Calculated properties

hydroxylated m-HfO$_{2}$($\bar{1}$11) (2.3 terminal OH and 2.3 μ-OH per nm²), band of the C-C stretch of CH3 bonded to C (2 modes per cell) at the reacting site after the step O-H* + GaEt3 → O-GaEt2* + C2H6, 1.3 nm² cell | GGA-PBEsol (remark: the product may have lower forms) | average bond length for the stretching mode 1.526 angstrom
(01$\bar{1}$2) InF$_{3}$, ligand transfer F* + SiCl4 → Cl* + SiFCl3, which hands Cl to a top In atom (originally bonded to 6 F; already with 1 Cl in place of as many F), 1.17 nm² cell | HSE06-D3(BJ)//r2SCAN+rVV10 (remark: r2SCAN+rVV10 missed its lab check on barriers; a lower path may exist; other bonds change too) | E$_{TS}$ − E$_{products}$(ads) 1.08 eV
cubic Co1 Si1 [P2$_{1}$3], one N atom captured by the Si monovacancy, N next to 3 Co | r²SCAN (remark: not checked against measurements) | binding energy of interstitial nitrogen to the vacancy excluding ZPE (positive for attraction) 1.71 eV | interstitial N–vacancy binding energy including zero-point energy (positive = attractive) 1.75 eV
MgSiO$_{3}$ in the amorphous state, reaction Mg-O + NH3 → Mg-NH2 + H-O of one molecule with one Mg-O bond, at one 2.09 Å bond picked as typical, with the attacked Mg bonded to 5 O, and the leaving O to 1 Si and 3 Mg at angles of 91°, 95° and 104° to the bond | PBE0-D3(BJ) on r2SCAN+rVV10 geometries (remark: barely checked against measurements; a learned potential made the glass; other bonds change too; probably about 0.2 eV too low, to judge by coupled cluster on molecules; the search is unsure in glasses with a metal; a higher saddle may lie on the way) | transition-state energy relative to the gas-phase molecule and pristine glass 2.32 eV